crystal; system; functional; minimum nonbonded C(ads)···Br(surf) distance [angstrom]
aniline adsorbed on Si(100)-(2×1), with one Br on each dimer atom; coverage 0.85 per nm², intact; r2SCAN+rVV10; 3.24